Computed values

1. rhombohedral Au4Zn intermetallic in R-3m: HISS DOS within ~0.2 eV of EF 0.199 states/eV per atom